Hf2VPd (space group P4/mmm, #123) was studied in r2SCAN, where its V quadrupolar coupling constant C_Q (absolute value) equals 4.86 MHz, its highest NQR transition frequency for V equals 1.04 MHz, its V_zz(Pd) equals -10.1 ×10²¹ V/m², its EFG asymmetry parameter η at the Pd site equals 0.08, its Pd quadrupolar coupling constant C_Q (absolute value) equals 162 MHz and its highest NQR transition frequency for Pd equals 48.5 MHz.
MgGaF5 (space group C222_1, #20) was studied in r2SCAN, where its Ga quadrupolar coupling constant C_Q (absolute value) equals 24.6 MHz and its highest NQR transition frequency for Ga equals 12.4 MHz.
Ba4ZrO6 (space group R-3c) was studied in r2SCAN, where its O quadrupolar coupling constant C_Q (absolute value) equals 0.659 MHz and its highest NQR transition frequency for O equals 0.180 MHz.
C4H3Cl2NS (space group P2_1/c, #14) was studied in r2SCAN+rVV10, where its S quadrupolar coupling constant C_Q (absolute value) equals 27.1 MHz and its highest NQR transition frequency for S equals 14.3 MHz.
Within r2SCAN, MgPt2Zn (space group P4/mmm, #123) is found to have a Zn quadrupolar coupling constant C_Q (absolute value) of 6.75 MHz and a highest NQR transition frequency for Zn of 2.02 MHz.
Within r2SCAN, Ti2MoRu (space group P4/mmm, #123) is found to have a Mo quadrupolar coupling constant C_Q (absolute value) of 0.879 MHz, a highest NQR transition frequency for Mo of 0.264 MHz, a V_zz(Ru) of 3.05 ×10²¹ V/m², an EFG asymmetry parameter η at the Ru site of 0.00, a Ru quadrupolar coupling constant C_Q (absolute value) of 34.0 MHz and a highest NQR transition frequency for Ru of 10.2 MHz.
Tm3Ni6Al2 (space group Im-3m) was studied in r2SCAN, where its Al quadrupolar coupling constant C_Q (absolute value) equals 8.09 MHz and its highest NQR transition frequency for Al equals 2.43 MHz.
perovskite NaZnF3 was studied in r2SCAN, where its Zn quadrupolar coupling constant C_Q (absolute value) equals 1.30 MHz and its highest NQR transition frequency for Zn equals 0.351 MHz.
Within r2SCAN, Ba2ZnRhO6 (space group Fm-3m, #225) is found to have an O quadrupolar coupling constant C_Q (absolute value) of 6.46 MHz and a highest NQR transition frequency for O of 1.94 MHz.
C15H8ClNO2 (space group P-1, #2) was studied in r2SCAN+rVV10, where its Cl quadrupolar coupling constant C_Q (absolute value) equals 69.1 MHz and its highest NQR transition frequency for Cl equals 34.6 MHz.
Within r2SCAN+rVV10, GdH2Cl (space group R-3m, #166) is found to have a Cl quadrupolar coupling constant C_Q (absolute value) of 0.241 MHz and a highest NQR transition frequency for Cl of 0.120 MHz.
CaAu2Ge2 (space group I4/mmm) was studied in r2SCAN, where its Ge quadrupolar coupling constant C_Q (absolute value) equals 35.3 MHz and its highest NQR transition frequency for Ge equals 5.89 MHz.